DFT results

Compound, Symmetry, Case, measured, Theory, Remark, Result
K2FeO6I, Fm-3m, "V_O (q = 0), calculated in a cell of 40 atoms", -, r2SCANh, not the ground state, computed max. energy gap near EF 1.030 eV; computed HOMO-LUMO gap 1.030 eV; total spin moment per cell 20 μB; maximum local spin moment 4.141 μB
ordered Ga0.75Al0.25Sb, Pm, -, -, GW (G0W0 from r2SCAN), -, computed max. energy gap near EF 0.754 eV; computed HOMO-LUMO gap 0.754 eV
Sc3GaAl2N6, Pm, -, -, r2SCAN+rVV10, -, computed max. energy gap near EF 1.312 eV; computed HOMO-LUMO gap 1.312 eV
Ca2SnS4, Ama2, -, Ca2SnS4 (orthorhombic): band gap 2.32 eV, hybrid DFT (HSE06), -, computed max. energy gap near EF 3.604 eV; computed HOMO-LUMO gap 3.604 eV